thermal ALD of MoSi2 on Si-terminated tetragonal MoSi2(112) from MoH2Cp2, then SiCl4, then H2, doses: 10 Pa for 2 s then 100 Pa for 10 s then 100 Pa for 10 s, with 5 s purges by a mean-field microkinetic model on rev-vdW-DF2 (worse than guessing on published processes) (remark: this model missed its lab check; growth from the precursor alone may be false; the model has no sink for the precursor's carbon, so any that stays limits growth; saturation is unsure, as dense layers rebuild the surface; no growth of MoSi2; that may be false, as this functional puts deposition too far uphill) => net GPC (Mo, 200 °C) 0.00 atoms/nm², net GPC (Si, 200 °C) 0.00 atoms/nm²